compound & case & method & mean Ge–O_phosphoryl distance [angstrom] & average Ge–OH bond length [angstrom] & average Ge–O$_w$ bond distance [angstrom] & no. of H-bonds donated to outer H₂O & number of H-bonds accepted by the solute from the outer waters \\
\hline
aqueous [Ge(H2PO4)2(OH)3(H2O)]⁻ & octahedral, singlet, ligand bound by 2 phosphoryl O, protonated at phosphoryl O ×4; ligand, in any protonation state: phosphate & B3LYP-D4/C-PCM with 12 explicit outer waters & 1.926 & 1.867 & 2.029 & 6 & 8 \\